Q: What does ωB97M-V/SMD//B3LYP-D4 give for the SiHF$_2$(SiH$_3$) + H$_2$O$_2$ reaction yielding H$_2$O + SiF$_2$(OH)(SiH$_3$) in water (1 M undissociated species in pure water, implicit solvent only) (remark: checked against only a few measurements)?
A: The ΔG at 25 °C is -455.0 kJ mol⁻¹ and the electronic energy of reaction is -470.7 kJ mol⁻¹.